{"compound": "hydroxylated (101) face of α-cristobalite SiO2 with 4.9 OH nm⁻² present as single silanols", "system": "band of the twist of CH2 bonded to C and N (mixed with the rock of CH3 bonded to C; one mode per cell) at the reacting site after the step O-SiMe3* + SiH2(NEt2)2 → O-SiH2(NEt2)* + SiMe3(NEt2) (earlier: SiMe3(NMe2) binds at O-H and loses NMe2 as HNMe2), 1.6 nm² cell", "method": "rev-vdW-DF2", "remark": "such values missed their lab check in r2SCAN+rVV10; the product may have lower forms", "harmonic frequency [1/cm]": 1283}
{"compound": "bare Mo(110) surface", "system": "band of the symmetric stretch of H bonded to Mo and Si (mixed with the antisymmetric stretch of H bonded to Mo and Si; one mode per cell) at the reacting site after the step SiH3* → SiH2* + H* (earlier: SiH4 dissociates at its bond to H), 1.1 nm² cell", "method": "rev-vdW-DF2", "remark": "such values missed their lab check in r2SCAN+rVV10; the product may have lower forms", "harmonic frequency [1/cm]": 1518}
{"compound": "wurtzite GaN", "space_group": "P63mc", "system": "P on N's site next to interstitial N, charge -1, C1 symmetry, further mode above the host's phonon bands: the 2nd highest of 2, largest on an N with 4 Ga as neighbours", "method": "DFT-r2SCAN", "harmonic vibrational frequency [1/cm]": 784}
{"compound": "hexagonal La2O3", "space_group": "P-3m1", "system": "Si on La's site next to Sr on La's site, charge 0, C1 but nearly Cs symmetry, local vibrational mode: the 3rd highest of 4, mainly a stretch of O-Si", "method": "DFT-r2SCAN", "remark": "its lab check passed, but had no case like this", "harmonic vibrational frequency [1/cm]": 809, "wavenumber ν̃ in the harmonic approximation (Si-30 replacing Si-28 on the defect's Si site) [1/cm]": 804}
{"compound": "(0001) face of beta-Si3N4 carrying 6.0 NH2 sites and 6.0 NH sites per nm²", "system": "band of the antisymmetric N-H stretch of NH2 bonded to Hf (the lower in wavenumber of 2 such; one mode per cell) at the reacting site after the step N-H* + N-Hf(NH2)3* → (N)2Hf(NH2)2* + NH3 (earlier: HfCl4 binds at N-H and loses Cl as HCl, then NH3 replaces the grafted group's Cl with NH2, releasing HCl (three times)), 1.5 nm² cell", "method": "rev-vdW-DF2", "remark": "such values missed their lab check in r2SCAN+rVV10; the product may have lower forms", "harmonic frequency [1/cm]": 3434}
{"compound": "4H-SiC", "system": "C–O defect pair (C_{i}–O_{i}), 4H polytype, charge -2, C1 symmetry, local vibrational mode: the 3rd highest of 4 found about its light atoms, mainly a stretch of C-O", "method": "RPBE at r²SCAN's lattice", "remark": "may lie within the host's longitudinal optical band", "harmonic vibrational frequency [1/cm]": 994}
{"compound": "zinc-blende CdTe", "space_group": "F-43m, no. 216", "system": "F–vacancy defect pair (FTe–VCd), charge -1, Cs symmetry, local vibrational mode: the highest of 2, an asymmetric Cd-F-Cd stretch", "method": "HSE06 at r²SCAN's lattice", "harmonic frequency calculated in the 64-atom host supercell with one k-point [1/cm]": 331}
{"compound": "amorphous InGaZnO4 with 6.9 OH per nm²", "system": "band of the bend of OH bonded to two Zn (the lower in wavenumber of 2 such; one mode per cell) at the reacting site after the step O-H* + Si(OEt)4 → O-Si(OEt)3* + EtOH, 1.2 nm² cell", "method": "rev-vdW-DF2", "remark": "such values missed their lab check in r2SCAN+rVV10; one small patch, and a learned potential made the glass; the product may have lower forms", "harmonic frequency [1/cm]": 835}
{"compound": "hydroxylated monoclinic HfO2(-111) slab carrying 2.3 bridging and 2.3 terminal OH groups per square nanometer", "system": "band of the bend of OH bonded to two Hf (the 2nd highest in wavenumber of 6 such; one mode per cell) at the reacting site after the step O-H* + TaCl5 → O-TaCl4* + HCl, 1.3 nm² cell", "method": "rev-vdW-DF2", "remark": "such values missed their lab check in r2SCAN+rVV10; the product may have lower forms", "harmonic frequency [1/cm]": 1018}
{"compound": "Si0.5Ge0.5(100), with OH on each dimer's Si and H on its Ge, on alternate sides of the row", "system": "band of the symmetric Hf-Cl stretch of Cl bonded to Hf (one mode per cell) at the reacting site after the step O-H* + HfCl4 → O-HfCl3* + HCl, 1.2 nm² cell", "method": "rev-vdW-DF2", "remark": "one random arrangement of the alloy; the product may have lower forms", "harmonic frequency [1/cm]": 356}
{"compound": "hydroxylated monoclinic ZrO2(-111), with 4.5 bridging OH per nm²", "system": "loss peak (mostly the O-H stretch of hydrogen-bonded OH bonded to two Zr) in the infrared difference spectrum (after less before, reacting groups only, field normal to the surface, 20 cm-1 line width) of the step O-H* + O-HfCl3* → (O)2HfCl2* + HCl (earlier: HfCl4 binds at O-H and loses Cl as HCl), 1.3 nm² cell", "method": "r²SCAN+rVV10", "remark": "such values missed their lab check in r2SCAN+rVV10; the product may have lower forms", "harmonic frequency [1/cm]": 3635}
{"compound": "bare Cu(111) surface", "system": "band of the Mo-C stretch of C bonded to Mo and O (one mode per cell) at the reacting site after the step Mo(CO)6 → Mo(CO)5* + CO*, 0.9 nm² cell", "method": "r²SCAN+rVV10", "remark": "such values missed their lab check in r2SCAN+rVV10; the product may have lower forms", "harmonic frequency [1/cm]": 406}
{"compound": "wurtzite AlN", "space_group": "P6_3mc, no. 186", "system": "Ga–H defect pair (Ga_{Al}–H_{i}), charge -1, Cs symmetry, local vibrational mode: the 2nd highest of 3", "method": "DFT-r2SCAN", "harmonic vibrational frequency [1/cm]": 1700, "harmonic vibrational frequency of the deuterated defect (H → D) [1/cm]": 1222}
{"compound": "cuprite (Cu2O)", "system": "Cl–H defect pair (Cl_{O}–H_{i}), charge -2, C1 symmetry, local vibrational mode: the 2nd highest of 3, mainly a stretch of Cu-H", "method": "HSE06 at r²SCAN's lattice", "remark": "the structure may be metastable in r2SCAN", "harmonic vibrational frequency [1/cm]": 1268}
{"compound": "fluorinated wurtzite ZnO(10-10), with 11.9 F per nm²", "system": "band of the symmetric Zn-F stretch of F bonded to two Zn (4 modes per cell), 1.3 nm² cell", "method": "rev-vdW-DF2", "remark": "such values missed their lab check in r2SCAN+rVV10", "intensity-weighted band centre (harmonic) [1/cm]": 423}
{"compound": "zinc-blende GaAs", "space_group": "F-43m, no. 216", "system": "S–Sn defect pair (SAs–SnGa), charge 0, C3v symmetry, local vibrational mode: the only one, 2-fold degenerate", "method": "PBEsol at r²SCAN's lattice", "remark": "the structure may be metastable in r2SCAN", "harmonic frequency calculated in the 64-atom host supercell with one k-point [1/cm]": 306}